Computed values

* MgAg2Al2 [C2/m, #12]: DFT-LDA electronic density of states near the Fermi level (within about 0.2 eV) 0.264 states/eV per atom
* TaMo2VSi4 [Pmm2]: HSE06 hybrid DFT electronic density of states near the Fermi level (within about 0.2 eV) 0.399 states/eV per atom
* InGa2P3 [I-4m2, #119]: DFT (PBEsol) lowest zone-centre optic mode frequency (negative when imaginary) 71.56 cm^-1, average lattice thermal conductivity at room temperature 45.34 W/m·K, κ_L (⊥ c, 300 K) 51.31 W/m·K, direction-averaged lattice contribution to the thermal conductivity at room temperature with every element isotopically pure 47.42 W/m·K
* CaCo2O6 [P-31m, #162], +0.75% uniaxial strain along [11-20]: PBEsol+DMFT largest local d moment surviving at long times in the paramagnet 1.400 μB, largest unscreened (instantaneous) d-shell local moment 2.001 μB, quasiparticle mass enhancement 2.810
* ordered Sn0.25Ge0.75 [P-4m2, #115], +1% biaxial strain in the (001) plane: TPSS volume per atom 27.0 Å^3/atom
* ordered Sn0.1Ge0.3Si0.6 [R3m, #160], -1.2% biaxial strain in the (0001) plane: HSE06 hybrid DFT volume per atom 21.8 Å^3/atom
* In4GaP3As2 [R3m]: N12 enthalpy of formation -0.18 eV atom⁻¹
* Mg3CuGa2Al3 [P-62m]: r2SCAN meta-GGA electronic density of states near the Fermi level (within about 0.2 eV) 0.286 states/eV per atom